DFT results

TiAl3-type TaGa3 by LDA -> density of states within about 0.2 eV of the Fermi level 0.210 states/eV per atom
orthorhombic CaBr2, +1% uniaxial deformation along [010], cell otherwise fixed by PBE -> hole mass (harmonic mean over directions) 0.863 m_e, energy relative to the unstrained cell 0.320 meV/atom, uniaxial stress, positive in tension 0.295 GPa
Hf3N2O3 (space group No. 63), pressurized to 8 GPa by rSCAN (remark: doubtful: the result may have an error that comes from the set-up or the analysis) -> mean electron effective mass 1.22 electron masses
La2Ir2I (space group P63/mmc) by PBE -> density of states within about 0.2 eV of the Fermi level 0.715 states/eV per atom, shear modulus (Hill average) 23.04 GPa, Young's modulus (Hill average) 61.35 GPa, elastic constant C11 131.0 GPa, elastic constant C12 90.22 GPa, elastic constant C13 21.74 GPa
InAlP2 (space group P3m1) by PBEsol -> elastic constant C13 40.73 GPa, elastic constant C33 153.1 GPa, elastic constant C44 30.19 GPa, Poisson's ratio (Hill average) 0.290, Vickers hardness (empirical estimate) 5.582 GPa, longitudinal speed of sound in a polycrystal 5.803 km/s
MgSnO2 (space group No. 74) by PBE+D3(BJ) -> longest distance from Mg to its first shell of neighbours 2.002 Å
Mg3Se2Te (space group P63mc) by PET-OMAD-S+D3(BJ) (machine-learned potential) -> volume 27.4 Å³ per atom
VSnS4, two-dimensional structure by PBE -> work function 5.92 eV